DFT results

* YGaO3 (R3c, No. 161): PET-OMAD-S (machine-learned potential) average volume per atom 11 Å3/atom
* In4Te3S (Pm): AM05 (remark: doubtful: it includes the strain energy of another functional's geometry) formation energy -0.3 eV/atom
* ordered Ag2HgSiTe2.5Se1.5 (P1, No. 1): DFT-LDA theoretical E_gap 0.3 eV
* Mg2LaNbO6 (R3, No. 146): HSE06 hybrid DFT theoretical lowest direct bandgap 5.384 eV
* Sc4AlGaN2 (P-6m2): GGA-PBEsol bulk elastic modulus 114 GPa
* BaSrCdBr6 (Imm2, No. 44): GGA-PBEsol (remark: without LO-TO splitting) highest Γ-point phonon frequency 147 cm-1
* Al4BAs3Sb2 (R3m, No. 160): DFT-LDA (remark: doubtful: it includes the strain energy of another functional's geometry) formation energy 0.0 eV/atom
* Au3Zn (P4/mmm): PET-OMAD-S (machine-learned potential) bulk elastic modulus 150 GPa
* TiNb2AlC2 (P3m1): PET-OMat-S (machine-learned potential) bulk elastic modulus 178 GPa
* ZrVGa (P4/nmm, No. 129): PET-OMAD-S (machine-learned potential) (remark: without LO-TO splitting) highest Γ-point phonon frequency 269 cm-1
* ScGaAl2N4 (P-42m): GGA-PBEsol harmonic mean of the directional hole effective masses 2.810 m₀, Hill shear modulus 76.95 GPa, VRH Young's modulus 202.1 GPa, single-crystal elastic constant C11 238.7 GPa, single-crystal elastic constant C12 148.3 GPa
* NbMoSi4 (C2/m, No. 12): MS0 (remark: doubtful: it includes the strain energy of another functional's geometry) formation energy -0.3 eV/atom
* Pt2Te (P63/mmc, No. 194): AM05 near-Fermi-level density of states (DOS, window half-width ≈ 0.2 eV) 0.482 states/eV per atom
* BaAgZn2Ga (Imm2, No. 44): r2SCAN+SOC near-Fermi-level density of states (DOS, window half-width ≈ 0.2 eV) 0.427 states/eV per atom
* CaCdAsH (P63mc, No. 186): GGA-PBEsol bulk elastic modulus 51 GPa
* Mg3Ga3Si2TaO14 (P321, No. 150): DFT-LDA theoretical E_gap 3.6 eV
* pyroxene-type BiGaO3: GGA-PBEsol (remark: without LO-TO splitting) highest Γ-point phonon frequency 704 cm-1
* In2O3 (C2/m), +3% uniaxial strain along [100], other dimensions held: PET-OMAD-S (machine-learned potential) lowest optical-branch frequency at the BZ center (negative for an imaginary mode) 47.20 cm-1
* ordered BaAgI0.5Br2.5 (Cm, No. 8): r2SCAN meta-GGA nearest-neighbor distance averaged over I atoms 2.875 angstrom, nearest-neighbor distance averaged over Br atoms 2.711 angstrom
* CsKWO2F4 (Cm): GGA-PBEsol average ε_∞ 2.552, long-wavelength refractive index n_∞ averaged over polarisation directions 1.597
* RbAu2PS4 (I222, No. 23): GGA-PBEsol harmonic mean of the directional hole effective masses 0.557 m₀, Hill shear modulus 7.11 GPa, VRH Young's modulus 18.91 GPa, Poisson's ratio (Voigt–Reuss–Hill average) 0.330, aggregate compressional wave velocity V_P 2.304 km/s
* AgLaPt (P4/nmm, No. 129): r2SCAN+SOC near-Fermi-level density of states (DOS, window half-width ≈ 0.2 eV) 0.436 states/eV per atom
* ordered Zn0.5Cd0.5O (P4/mmm, No. 123): vdW-DF2 (remark: without LO-TO splitting) highest Γ-point phonon frequency 428 cm-1
* KMg4SbBi2 (P4/mmm, No. 123): HSE06 hybrid DFT theoretical lowest direct bandgap 1.226 eV
* InGeO3 (P-31m): rVV10 (remark: without LO-TO splitting) highest Γ-point phonon frequency 699 cm-1
* SrHfO3 (Cmcm, No. 63), -1.5% biaxial strain in the (010) plane: MACE-MPA-0 (machine-learned potential) strain energy per atom 5.254 meV atom⁻¹, avg. in-plane stress (+ = tension) -3.841 GPa
* PdAlTe4 (C2/m, No. 12), -2.4% biaxial strain in the (001) plane: r2SCAN meta-GGA (remark: without LO-TO splitting) highest Γ-point phonon frequency 285 cm-1
* TiTa3Si2 (Fmm2): optB88-vdW (remark: doubtful: it includes the strain energy of another functional's geometry) formation energy -0.5 eV/atom
* ordered MgHf0.5Ti0.5N2 (P2/m, No. 10): DFT-LDA theoretical E_gap 0.5 eV
* L12 TiPd3, +1.5% biaxial strain in the (111) plane: HISS (remark: without LO-TO splitting) highest Γ-point phonon frequency 222 cm-1
* Ba6S5 (C2/m, No. 12): r2SCAN meta-GGA lowest optical-branch frequency at the BZ center (negative for an imaginary mode) 64.35 cm-1
* FeRuIr6 (Cmmm, No. 65): r2SCAN+SOC (remark: not the ground state) theoretical E_gap 0.0 eV